Simulation summary

1. single H2O inserted as an intact molecule or an OH pair into an a-InGaZnO4 model cooled at 270 K/ps, at a site beside a void where it rests at charge 0 as two hydroxyls, with O bonded to Ga at 2.04 Å, In at 2.15 Å, In at 2.27 Å, and O bonded to Zn at 2.00 Å, In at 2.22 Å, In at 2.35 Å, Fermi level at the conduction band minimum, against water vapour: DFT-r2SCAN (remark: a learned potential made the glass; not checked against measurements, and a related check on crystals missed; without dispersion; one site in one model) energy of formation for charge state 0 -1.59 eV
2. gas-phase reaction Ag(Me-amd) + H2O → Ag(OH) + HMe-amd, Me-amd: N,N'-dimethylacetamidinato: CCSD(T)//PBE0-D3(BJ) (remark: not checked against measurements) reaction enthalpy ΔHr at T = 298 K 57.2 kJ/mol
3. amorphous phase of In-Ga-Zn-O with 4:2:3 cation stoichiometry, In atom (bonded to 5 O at 2.10 to 2.30 Å), quenched structure 6, no defects: r²SCAN with semicore states (remark: such values missed their lab check, which had only other elements; a learned potential made the glass) ¹¹⁵In NMR quadrupolar coupling parameter C_Q 243 MHz
4. octafluorocyclobutane adsorbed on bare α-quartz SiO2(0001), closed by siloxane bridges, molecular adsorption, coverage 0.70 nm⁻²: ωB97M-V//r²SCAN+rVV10 (remark: not checked against measurements) Ead (negative values indicate attraction to the surface) -0.34 eV